First-principles data

formula, space group, case, theory, remark, result
cubic elemental tantalum, Im-3m, "unsupported (111) film with a thickness of 1.15 nm, made, 12-layer slab", RPBE on rescaled r²SCAN geometries, functionals differ widely on its moments, maximum atomic magnetic moment 0.00 Bohr magnetons
breakdown of Rh(CH3)(CO)2 already adsorbed on rhodium (211) into Rh(CO)2* and CH3*, -, -, harmonic transition-state theory on r²SCAN+rVV10//rev-vdW-DF2, the same calculation in rev-vdW-DF2 missed its lab check on barriers; the slab's lower magnetic state isn't used, "log10 of the forward rate coefficient in s⁻¹ at 200 °C 12.6; log10 of the forward rate coefficient in s⁻¹ at 300 °C 12.7; log10 of the forward rate coefficient in s⁻¹ at 400 °C 12.7; log10 of the site-normalized backward rate constant in s⁻¹ at unit coverages, 300 °C 10.0"
Si-terminated PtSi(011) slab with Ta substituted at one Si site 5.1 Å below the surface, -, indices refer to a cell with b < a < c, rev-vdW-DF2, -, Ta z-coordinate relative to the top atoms of the clean slab (positive towards vacuum) -5.03 Å; Ta offset from the lattice site 0.38 Å; nearest-neighbor Ta–Pt distance 2.54 Å; nearest-neighbor Ta–Si distance 2.85 Å; net charge on tantalum (Bader partitioning) 1.53 e; greatest distance moved by a host atom 0.59 Å
a-InGaZnO4 obtained at a quenching rate of 270 K ps⁻¹, -, "O atom (neighbours Ga at 1.86 Å (which has 5 O), Zn at 1.94 Å (4 O), In at 2.13 Å (5 O); 2.62 Å from the defect) at an O vacancy (charge 0; the missing O was bonded to 2 Ga and 1 Zn; nearest metals Zn at 1.6 Å, Ga at 1.8 Å, Ga at 1.8 Å, Zn at 3.2 Å and In at 3.4 Å)", HSE06 on r²SCAN geometries, such values missed their lab check; a learned potential made the glass, ¹⁷O quadrupolar coupling constant C_Q -3.69 MHz; η (EFG) 0.82